Simulation summary

the reaction NiCl2* → NiCl* + Cl* on Ni/Si-terminated NiSi(111) precovered with 5.2 I per nm², 1.16 nm² cell / optB88-vdW//rev-vdW-DF2 (remark: this method puts whole depositions too far uphill; the layer rearranges into a higher form than its reference, and a lower one may exist; it may split as it lands) / reaction energy for separately adsorbed reactants and products -0.62 eV
MoSi2 (space group I4/mmm), cleavage along a (001) plane doped with W at Mo sites, C11b structure, 2.44 W per nm² or 1 per 4 primitive cells of the plane, neutral cell, cut between atomic planes 1.33 Å apart, with Si outermost on both sides / r2SCAN / decohesion energy without relaxation at a separation of 0.25 Å beyond the equilibrium interplanar spacing 0.404 J m⁻² / decohesion energy without relaxation at a separation of 0.45 Å beyond the equilibrium interplanar spacing 1.043 J m⁻² / decohesion energy without relaxation at a separation of 0.58 Å beyond the equilibrium interplanar spacing 1.502 J m⁻² / decohesion energy without relaxation at a separation of 0.65 Å beyond the equilibrium interplanar spacing 1.750 J m⁻² / decohesion energy without relaxation at a separation of 0.9 Å beyond the equilibrium interplanar spacing 2.599 J m⁻² / decohesion energy without relaxation at a separation of 1.4 Å beyond the equilibrium interplanar spacing 3.890 J m⁻²
SiH(NMe2)3 adsorbed on aminated monoclinic HfO2(001), with 3.8 bridging NH2 and 3.8 bridging OH per nm², coverage 0.95 per nm², intact / RPBE-D3//r²SCAN+rVV10 (remark: not checked against measurements; the surface is metastable, as it has a lower form) / adsorption energy E_ads (negative = exothermic) -0.88 eV
PbZrO3 (space group Pbam), interstitial Mn / r2SCAN (remark: a lower state may be missing) / number of unpaired electrons per defect of charge -4 3 / number of unpaired electrons per defect of charge -5 2 / m_loc(Mn), q = +4, PAW-sphere projection 2.99 μB / m_loc(Mn), q = +3, PAW-sphere projection 3.44 μB / m_loc(Mn), q = +2, PAW-sphere projection 2.87 μB / m_loc(Mn), q = +1, PAW-sphere projection 3.82 μB
VF5(s), chain structure, space group Pnma, 8 formula units per primitive cell / rev-vdW-DF2 (remark: this method missed its lab check on differences between like compounds; melting and decomposition are ignored; this functional's sublimation energies depend on the pseudopotentials) / log10 vapour pressure (Pa) at -175 °C -5.7 / log10 vapour pressure (Pa) at -125 °C 1.2 / log10 vapour pressure (Pa) at -75 °C 4.6 / log10 vapour pressure (Pa) at 25 °C 7.9 / T_subl at p_sat = 1 Torr 159 K
interstitial O near the interface of amorphous HfO2 on amorphous In2O3, 1.7 Å into the amorphous HfO2 from interface 2, bonded to 2 In + 1 O at charge +2, bonded to 2 Hf + 1 In at charge -2, Fermi level at the VBM of amorphous In2O3, against O2 molecules / r2SCAN (remark: one site in one model; not converged with the cell's size; its depth differs with its charge; not checked against measurements) / formation energy of the defect with charge q = +2 -0.83 eV
the reaction Ni(CO)3* → Ni(CO)2* + CO* on Al-terminated Ni2Al3(10-11) / RPBE//rev-vdW-DF2 (remark: this method puts whole depositions too far uphill; a bond is so stretched that an adsorbate may be little more than its pieces) / reaction energy for separately adsorbed reactants and products -0.78 eV
RuOF4 on Ru(0001) with 4.9 preadsorbed C2H5 per nm², 1.02 nm² cell / rev-vdW-DF2 (remark: the layer has a lower arrangement that the search missed; the search may have missed a lower arrangement of the layer) / shortest adsorbate-surface Ru-Ru bond length 2.43 angstrom / d_min(F–Ru), adsorbate F to surface Ru 2.12 angstrom / d_min(O–Ru), adsorbate O to surface Ru 2.01 angstrom / r_max(Ru–F), adsorbate-internal bonds 2.08 angstrom / r(Ru–O) within the adsorbate 2.14 angstrom
SiO2/Si0.75Ge0.25(001) system with the in-plane lattice parameter fixed to that of Si, Si atom (bonded to 1 H at 1.47 Å, 2 O at 1.62 to 1.76 Å and 1 Si at 2.31 Å; bonded to the added H; 0.2 Å into the Si0.75Ge0.25 from the interface) at interstitial H (charge +1; 0.4 Å into the amorphous SiO2 from the interface) in a stack / HSE06 (remark: one small model of the interface; the alloy is an ordered stand-in; includes a wider rearrangement of the stack) / net charge on Si from ground-state IAO population analysis 1.07 e
rutile SnO2 (space group P42/mnm), N on O's site next to Zn on Sn's site, charge 0, spin 1/2, about C1 symmetry, nucleus: O with 1 N at 1.34 Å, 1 Zn at 2.15 Å and 1 Sn at 2.27 Å, part of the defect, 1.34 Å from the atom with the most spin / HSE06 (remark: the sign means little, as η is near 1) / eQV_zz/h at the ¹⁷O nucleus -12.0 MHz / η_Q 0.97
reaction Zr(N(CH3)2)3* → Zr(N(CH3)2)2* + N(CH3)2* on Al-terminated D023-ZrAl3(110) / rev-vdW-DF2 (remark: this method puts whole depositions too far uphill) / reaction energy for separately adsorbed reactants and products -0.53 eV
the reaction Mo(CH2CHCH2)Cp(CO)2* → Mo(CH2CHCH)Cp(CO)2* + H* on Mo(110) precovered with 4.6 NH per nm², 1.75 nm² cell / harmonic transition-state theory on r²SCAN+rVV10//rev-vdW-DF2 (remark: the same calculation in rev-vdW-DF2 missed its lab check on clean surfaces' barriers; the barrier may be too high, as the path starts above the reactants' lowest state; may be too fast, as any rise to the separated fragments isn't counted) / base-10 logarithm of the forward reaction rate constant in s⁻¹ at 200 °C 1.0 / base-10 logarithm of the forward reaction rate constant in s⁻¹ at 300 °C 3.2 / base-10 logarithm of the forward reaction rate constant in s⁻¹ at 400 °C 4.7 / log10 of the reactive sticking probability at 300 °C, assuming no blocking by the layer 0.0
NbN (space group Fm-3m), under a constant hydrostatic pressure of 8 GPa, in tension along [111], other stresses relaxed, stress and strain counted from the hydrostatic state / PBEsol (remark: in r2SCAN the structure is unstable, or nearly so, even before it's strained) / true axial stress σ_t under 1% tensile strain 1.99 GPa / true axial stress σ_t under 2.5% tensile strain 5.23 GPa / true axial stress σ_t under 5% tensile strain 11.2 GPa / true axial stress σ_t under 7.5% tensile strain 16.3 GPa / true axial stress σ_t under 10% tensile strain 20.5 GPa / true axial stress σ_t under 11.2% tensile strain 21.2 GPa
the reaction CHCCCHO* + O* → CHCCCO* + OH* on Ir(100) / optB88-vdW//rev-vdW-DF2 (remark: not checked against measurements) / reaction energy for separately adsorbed reactants and products -0.17 eV
perovskite SrTiO3 with 4 Na for Sr and 4 Ta for Ti in 8 formula units, one quasi-random cell, stress-free, space group P1 / PBEsol (remark: not checked against measurements) / maximum zone-center optical frequency ω_max for the 40-atom cell excluding LO-TO splitting 905 cm-1
one adsorbed Ga atom on an Zn(0001) substrate / transition-state theory on r²SCAN+rVV10 (remark: this method missed its lab check on barriers; only a scale, as the barrier is under 3 kT) / k_hop per path along the easiest direction (T = 25 °C) 5.8e+11 s⁻¹ / k_hop per path along the easiest direction (T = 100 °C) 6.8e+11 s⁻¹ / k_hop per path along the easiest direction (T = 250 °C) 8.1e+11 s⁻¹ / k_hop per path along the easiest direction (T = 400 °C) 8.9e+11 s⁻¹